First-principles data

MgCdAl4O8 (#216), at the lattice parameters of MgZnAl4O8 by PBEsol → calculated band gap 3.93 eV
wurtzite mercury sulfide, at the lattice parameters of CdS by PBEsol (remark: doubtful) → shear modulus (Hill average) 10.99 GPa, Young's modulus (Hill average) 31.35 GPa, elastic constant C11 85.66 GPa, elastic constant C12 67.99 GPa, elastic constant C13 59.03 GPa, elastic constant C33 98.02 GPa